With r²SCAN, we obtain for Pt2Ni3 [I4/mmm] an enthalpy of formation of -0.02 eV/atom.
With rVV10, we obtain for an ultrathin sheet of CaThI6 [C2/m] (3-layer stack) an E_vac − E_VBM of 6.44 eV.
With PET-OMAD-S (machine-learned potential), we obtain for Y6As4PBi [C2/m] a K_0 of 75 GPa.
Calculations on a sheet of ZrSn3S7Se [Pm] (2 layers) with GLLB-SC yield a theoretical E_g^dir of 1.629 eV.
Calculations on the neutral B vacancy (site 2 of 2) in BaBS3 [P1] (periodic cell with 30 atoms) with DD-RSH-CAM yield a theoretical largest E_g near the Fermi energy of 2.283 eV, a theoretical gap between the highest occupied and lowest unoccupied levels of 2.283 eV, a total spin magnetic moment of the cell of 1 μB and a maximum atom-resolved spin moment of 0.751 μB.
Calculations on RbSc5Se8 [C2/m] with PBEsol yield a mean atomic volume of 24.9 Å3/atom.
Calculations on a Cs substitutional on Ba in BaAl2Te4 [P4/nbm] (substituted fraction x = 1/4) with HSE06 yield a theoretical largest E_g near the Fermi energy of 2.342 eV and a theoretical gap between the highest occupied and lowest unoccupied levels of 0.000 eV.
With r²SCAN, we obtain for the (11-20) surface of Sc4Pt3Ga [R-3m] (6.9 Å film) a ⟨d_NN⟩ of 2.741 angstrom, a film thickness (nucleus to nucleus) of 5.084 angstrom and a shortest interatomic distance of 2.606 angstrom.